## Ba5Pd2Sb (space group I4/mcm)
r²SCAN results
field gradient Vzz (Pd): -6.29 ×10²¹ V/m²
field gradient's asymmetry (Pd): 0.17
quadrupole coupling size (Pd): 100 MHz
highest NQR line (Pd): 30.0 MHz
field gradient Vzz (Sb): 1.35 ×10²¹ V/m²
field gradient's asymmetry (Sb): 0.00

## MgMnSe2 (space group R-3m)
r²SCAN results
field gradient Vzz (Mg): 0.011 ×10²¹ V/m²
field gradient's asymmetry (Mg): 0.32
quadrupole coupling size (Mg): 0.054 MHz
highest NQR line (Mg): 0.016 MHz
field gradient Vzz (Mn): 0.04 ×10²¹ V/m²
field gradient's asymmetry (Mn): 0.27

## Hf3CuSi3 (space group C2/m)
r²SCAN results
field gradient Vzz (Cu): 2.32 ×10²¹ V/m²
field gradient's asymmetry (Cu): 0.91
quadrupole coupling size (Cu): 12.3 MHz
highest NQR line (Cu): 6.97 MHz

## Co3Ga2MnV2 (space group Pn-3m)
r²SCAN results
field gradient Vzz (V): -0.46 ×10²¹ V/m²
field gradient's asymmetry (V): 0.00
quadrupole coupling size (V): 0.573 MHz
highest NQR line (V): 0.123 MHz
field gradient Vzz (Mn): 0.00 ×10²¹ V/m²
field gradient Vzz (Co): 1.32 ×10²¹ V/m²

## RbNa2UBr6 (space group R3)
r²SCAN+U results
field gradient Vzz (Rb): 1.94 ×10²¹ V/m²
field gradient's asymmetry (Rb): 0.00
quadrupole coupling size (Rb): 6.27 MHz
highest NQR line (Rb): 3.13 MHz

## C18H24CuN2O12 (space group P-1)
r²SCAN+rVV10 results
field gradient Vzz (N): 2.17 ×10²¹ V/m²
field gradient's asymmetry (N): 0.95
quadrupole coupling size (N): 1.07 MHz
highest NQR line (N): 1.06 MHz
field gradient Vzz (Cu): -12.3 ×10²¹ V/m²
field gradient's asymmetry (Cu): 0.16

## C6H4N4O2Zn (space group P212121)
r²SCAN+rVV10 results
field gradient Vzz (Zn): 0.82 ×10²¹ V/m²
field gradient's asymmetry (Zn): 0.96
quadrupole coupling size (Zn): 2.41 MHz
highest NQR line (Zn): 0.642 MHz

## BaTl2Y (space group P4/mmm)
r²SCAN results
field gradient Vzz (Tl): 1.10 ×10²¹ V/m²
field gradient's asymmetry (Tl): 0.00